{"compound": "SrCePd2Sn4", "space_group": "Amm2, no. 38", "method": "r²SCAN", "formation energy [eV per atom]": -0.7}
{"compound": "TlWAsO6", "space_group": "Ima2, no. 46", "method": "r²SCAN", "field gradient Vzz (Tl) [×10²¹ V/m²]": -2.44, "field gradient's asymmetry (Tl)": 0.78, "field gradient Vzz (W) [×10²¹ V/m²]": 27.2, "field gradient's asymmetry (W)": 0.59, "field gradient Vzz (As) [×10²¹ V/m²]": -3.01, "field gradient's asymmetry (As)": 0.25}
{"compound": "Li2YPO", "space_group": "P4/mmm", "method": "r²SCAN", "field gradient Vzz (Li) [×10²¹ V/m²]": -0.35, "field gradient's asymmetry (Li)": 0.17, "quadrupole coupling size (Li) [MHz]": 0.336, "highest NQR line (Li) [MHz]": 0.169, "field gradient Vzz (Y) [×10²¹ V/m²]": -8.16, "field gradient's asymmetry (Y)": 0.00}
{"compound": "La4Ti3O12", "space_group": "P-1", "method": "r²SCAN", "mean Bader basin volume (La) [Å³]": 17.7, "mean Bader basin volume (Ti) [Å³]": 6.8, "mean Bader basin volume (O) [Å³]": 13.0}
{"compound": "Sr2RhAu3Ga4", "space_group": "P-4m2, no. 115", "method": "r²SCAN", "plasma frequency [eV]": 4.51, "rms Fermi velocity [×10⁵ m/s]": 5.68, "resistivity times mean free path [×10⁻¹⁶ Ω m²]": 14.6, "lowest plasma frequency [eV]": 2.54, "highest plasma frequency [eV]": 5.23, "resistivity times mean free path along best axis [×10⁻¹⁶ Ω m²]": 10.9}
{"compound": "Y3RuIn5", "space_group": "P-62m, no. 189", "method": "r²SCAN", "unscreened plasma energy of free electrons [eV]": 3.19, "least unscreened plasma energy over polarisations [eV]": 2.92, "lowest plasmon [eV]": 12.59, "sunlight absorbed by an opaque piece [%]": 48, "daylight through a 10 nm film [%]": 23, "width of hyperbolic range [eV]": 0.00}
{"compound": "AgHg2BS4", "space_group": "Pmn2_1, no. 31", "method": "r²SCAN", "bulk modulus [GPa]": 67}
{"compound": "FeRuRh6", "space_group": "P4/mmm", "method": "r²SCAN", "states at the Fermi level [per eV per atom]": 0.83}
{"compound": "NiAs-type rhodium monotelluride", "method": "r²SCAN", "bulk modulus [GPa]": 135}
{"compound": "Mg14SiSb", "space_group": "P-6m2, no. 187", "method": "r²SCAN", "calculated band gap [eV]": 0.0}
{"compound": "C7H7BO3", "space_group": "Cc, no. 9", "method": "r2SCAN+rVV10", "nearest neighbours (H–O) [Å]": 0.98, "nearest neighbours (C–H) [Å]": 1.08, "nearest neighbours (C–O) [Å]": 1.23, "nearest neighbours (B–O) [Å]": 1.36, "nearest neighbours (C–C) [Å]": 1.38}
{"compound": "V2MnB2", "space_group": "Immm, no. 71", "method": "r²SCAN", "width of hyperbolic range [eV]": 0.00, "mean interband ε2 from 800 to 2500 nm": 49}
{"compound": "SrMg2ReN4", "space_group": "Pmn2_1, no. 31", "method": "r2SCAN shifted to the HSE06 gap", "refractive index at 589 nm (along a)": 1.91, "refractive index at 589 nm (along b)": 2.23, "refractive index at 589 nm (along c)": 2.30}
{"compound": "FePt6Cu", "space_group": "P4/mmm, no. 123", "method": "r²SCAN", "formation energy [eV per atom]": -0.2}
{"compound": "V2Ni5Ir", "space_group": "Pbam", "method": "r²SCAN", "states at Fermi level with spin-orbit coupling [per eV per atom]": 0.88, "cohesive energy with spin-orbit coupling [eV/atom]": 5.06}
{"compound": "BaMnTeO6", "space_group": "P312, no. 149", "method": "r2SCAN+U", "electron density of states mass [m_e]": 11, "effective density of conduction states at 300 K [per cm³]": 9.2e+20, "distance to the next conduction band of its spin [eV]": 0.12, "hole mass [m_e]": 17, "hole density of states mass [m_e]": 14, "effective density of valence states at 300 K [per cm³]": 1.3e+21}